- Bi3ScS6 (space group P21/m), temperature: 900, bands: hse06, carriers: holes, doping: 19: r2SCAN's bands fitted to HSE06's (with spin-orbit coupling) band gap of the bands used, in HSE06 with spin-orbit coupling 1.54 eV
- Mg2MnSnO6 (space group R3): HSE06, on the structure from r2SCAN, of the electrons alone, at long wavelengths refractive index 2.051, birefringence 0.172
- (1 0 2)-oriented HgBeSe2 surface (space group I-42d): DFT (r2SCAN) ionization potential 5.93 eV
- Pd6Si (space group Cmcm), (100) surface: DFT (r2SCAN) work function 4.52 eV